ferroelectric orthorhombic HfO2, oxygen divacancy, charge -1, spin 1/2, on the O site with 4 Hf at a mean 2.18 Å and the O site with 4 Hf at a mean 2.18 Å, about C1 symmetry, nucleus: Hf with 6 O at 2.09 to 2.33 Å, 3.39 Å from the atom with the most spin | HSE06 hybrid DFT (remark: hardly checked against measurements for such a metal; this charge is never the stable one; the electron may be partly the host's own; the orbital term is left out, and may be large; the isotropic part lacks core polarization) | ¹⁷⁷Hf principal hyperfine coupling constant (smallest in magnitude): -14.6 MHz | intermediate-magnitude principal value of the ¹⁷⁷Hf hyperfine tensor: -15.9 MHz | ¹⁷⁷Hf principal hyperfine coupling constant (largest in magnitude): -20.2 MHz